First-principles data

PBEsol gives trigonal CaCd2P2 in P-3m1 (+0.8% [11-20] uniaxial strain) (remark: doubtful) a static relative permittivity of 22.
GFN1-xTB (tight binding) gives hexagonal MoRu9 in P-6m2 (-1.5% (0001) biaxial strain, out-of-plane dimension fixed) an E_strain of 9.622 meV atom⁻¹ and a mean in-plane stress σ_∥ (positive = tensile) of -7.885 GPa.
PBE+D3(BJ) gives monoclinic WMoTe4 in P21/m (+0.75% shear, axes [100] and [010]) a mean NN distance of 2.737 Å, a min. Mo–1NN distance of 2.702 Å and a maximum distance from Mo to its first-shell neighbors of 2.886 Å.
TPSS predicts that cesium silver antimony chloride double perovskite has a hole conductivity effective mass (directional harmonic mean) of 0.429 m_e.